DFT results

Formula, Symmetry, Case, Functional, Remark, Result
monoclinic Co3 Mo4 Ni1 Rh8, "Cm, monoclinic", -, vdW-DF-C09, "doubtful: the run may have ended in a false, metastable or unconverged electronic or spin state", spin polarization P close to the Fermi level -0.70 %; largest on-site spin moment 0.184 Bohr magnetons
rhombohedral dichromium triselenide, -, "(0001) plane strained biaxially by -3%, remaining dimensions unchanged", SevenNet-l3i5 (machine-learned potential), -, E(ε) − E(0) 17.47 meV/atom; half-trace of the in-plane stress tensor (compression negative) -4.683 GPa
monoclinic Al1 In1 S2, "Cm, monoclinic", -, MACE-MPA-0 (machine-learned potential), -, mean atomic volume 26.7 Å^3/atom
cubic B1 Hf1 Ir6 Zr1, "F-43m, cubic", -, DFT (PBEsol), -, mean density of states in a window of roughly ±0.2 eV centred on EF 0.378 states/eV per atom
cubic Ag7 Cu1, "Fm-3m, cubic", "(100) biaxial strain, ε = -1%", MACE-MPA-0 (machine-learned potential), -, E(ε) − E(0) 1.512 meV/atom; half-trace of the in-plane stress tensor (compression negative) -1.394 GPa
Cd2WNbN4, P-6m2, at 7.5 GPa, PET-OMat-S (machine-learned potential), -, mean atomic volume 11.5 Å^3/atom
tetragonal La6 O2 Sn3, "I4/mmm, tetragonal", -, r2SCAN meta-GGA, -, unit-cell edge length a 4.920 Å; unit cell dimension c 26.54 Å; volumetric mass density 6.314 g cm⁻³; ⟨dNN⟩ 2.723 Å
RbTl2TaSe4, I-42m, -, DFT (PBEsol), without LO-TO splitting, maximum zone-center phonon frequency (no LO-TO splitting) 272 cm^-1
cubic CsHgCl3, Pm-3m, -, r2SCAN meta-GGA, doubtful: the gap is so narrow that the bands may be crossed or inverted, calculated lowest direct band-gap energy E_dir 1.321 eV
Rb2PdH6, Fm-3m, -, HSE06 hybrid DFT, -, calculated lowest direct band-gap energy E_dir 4.549 eV
hexagonal Se1 Zr1, "P63/mmc, hexagonal", -, PET-OMat-S (machine-learned potential), -, mean atomic volume 20.0 Å^3/atom
cubic Be1 Cu3 Te4, "P-43m, cubic", -, HSE03+SOC, -, "νH 0.392; speed of sound (longitudinal, polycrystalline) 3.489 km/s; isotropic aggregate VS 1.472 km/s; ΘD (elastic) 170.5 K"